Calculated properties

## Ru substituting for Al at the Σ5 (310)[001] symmetric tilt grain boundary in CsCl-type IrAl, most stable site, one solute atom per 0.85 nm²
r2SCAN results
shortest Ru-Ir distance from the solute: 2.71 Å
shortest Ru-Al distance from the solute: 2.72 Å
q_Bader of the Ru solute: -0.13 e
Hirshfeld-projected local moment on the Ru impurity atom: 1.49 Bohr magnetons
Voronoi volume of the Ru solute: 16.1 Å³